Calculated properties

PBEsol with the coupling to phonons run on CaLaBi (I4/mmm) finished: Sommerfeld constant γ = 5.44 mJ/(mol K²)
PBEsol with the coupling to phonons run on titanium phosphide (TiP) (#194) finished: Sommerfeld constant γ = 1.93 mJ/(mol K²)
PBEsol with the coupling to phonons run on BaGa₂Ge₂ (#139) finished: Sommerfeld constant γ = 9.36 mJ/(mol K²)
PBEsol with the coupling to phonons run on Be₂CuPd (#123) finished: Sommerfeld constant γ = 3.51 mJ/(mol K²)